First-principles data

- V2FeRuSb2 (space group Pm): r²SCAN elastic constant (C46) -13.1 GPa
- CaY3Pt4 (space group Pm): r²SCAN mean interband ε2 from 800 to 2500 nm 29